First-principles data

## CN2Ta2Ti (Pm)
MS2 results
density of states within about 0.4 eV of the Fermi level: 0.394 states/eV per atom

## AgMg14Sb (P-6m2), neutral vacant magnesium site (VMg) (next to 10 Mg and 2 Sb), supercell size: 32 atoms
MS2 results
density of states within about 0.4 eV of the Fermi level: 0.399 states/eV per atom

## B2C4ScZr3 (Amm2)
LAK results
density of states within about 0.4 eV of the Fermi level: 0.249 states/eV per atom

## Sb2Ti3W3 (R32), neutral vacant tungsten site (VW), supercell size: 32 atoms
r²SCAN results
density of states within about 0.4 eV of the Fermi level: 0.610 states/eV per atom